Calculated properties

An O atom (bonded to 1 In and 2 Ga; 2.76 Å from the defect) at an O vacancy holding one H (charge -1; as H on metal; the missing O was bonded to 2 In and 1 Ga; nearest metals Ga at 1.6 Å, In at 2.3 Å, Ga at 3.3 Å, In at 3.6 Å and In at 3.7 Å) in low-density amorphous InGaZnO₄ (4.75 g/cm³) was studied in DFT (r2SCAN) (remark: not checked against measurements; a learned potential made the glass; metals trap two of the electrons, and in HSE06 such forms are almost never as stable as charge +1; without the cell's charged background, about 0.2 eV higher per unit of positive charge; with the core hole its sign may differ), where its initial-state oxygen 1s core-electron binding energy minus its mean value in the film without defects equals 0.20 eV and its defect-induced initial-state shift in the O 1s binding energy of the same atom equals 0.01 eV. Within DFT (r2SCAN), an O atom (bonded to 3 Ga; 2.26 Å from the defect) at an O vacancy (charge +2; the missing O was bonded to 4 Ga; nearest metals Ga at 1.9 Å, Ga at 2.1 Å, Ga at 2.4 Å, Ga at 2.6 Å and Ga at 3.1 Å) in Ga₂O₃ in the amorphous phase (remark: not checked against measurements; a learned potential made the glass; without the cell's charged background, about 0.2 eV higher per unit of positive charge; with the core hole its sign may differ) is found to have an initial-state oxygen 1s core-electron binding energy minus its mean value in the film without defects of 0.37 eV and a defect-induced initial-state shift in the O 1s binding energy of the same atom of 0.69 eV. Within DFT (r2SCAN), an O atom (bonded to 1 Ga and 3 Zn; 3.36 Å from the defect) at an O vacancy holding one H (charge +1; as H on metal; the missing O was bonded to 3 In; nearest metals In at 2.1 Å, In at 2.2 Å, In at 2.6 Å, Zn at 3.3 Å and Zn at 3.5 Å) in amorphous In-Ga-Zn oxide (In:Ga:Zn = 3:1:2) (remark: not checked against measurements; a learned potential made the glass; without the cell's charged background, about 0.2 eV higher per unit of positive charge; with the core hole its sign may differ) is found to have an initial-state oxygen 1s core-electron binding energy minus its mean value in the film without defects of -0.36 eV and a defect-induced initial-state shift in the O 1s binding energy of the same atom of -0.09 eV. An O atom (of a hydroxyl; neighbours Ga at 1.87 Å (which has 4 O), In at 2.07 Å (6 O); H at 1.019 Å; 1.02 Å from the defect) at interstitial H (charge +1; as a hydroxyl; nearest metals Ga at 2.4 Å, In at 2.6 Å, In at 2.9 Å, In at 2.9 Å and In at 3.1 Å) in amorphous mixed oxide of indium, gallium and zinc in the atomic proportions 3:2:1 was studied in DFT (r2SCAN) (remark: not checked against measurements; a learned potential made the glass; includes a lasting rearrangement of the glass; without the cell's charged background, about 0.2 eV higher per unit of positive charge; with the core hole its sign may differ), where its initial-state oxygen 1s core-electron binding energy minus its mean value in the film without defects equals 0.86 eV and its defect-induced initial-state shift in the O 1s binding energy of the same atom equals 1.20 eV.